Calculated properties

crystal, space group, functional, RuPt4Pd–RuNi4Pd mixing energy (P4/mmm endmembers as reference) [meV/atom], ν (Hill average), polycrystalline longitudinal sound velocity [km s⁻¹], transverse sound velocity vt of the polycrystalline aggregate [km s⁻¹], θD from the mean sound velocity [K]
RuNi2Pt2Pd, I-4m2, PBEsol, -35.16, 0.328, 5.128, 2.593, 366.3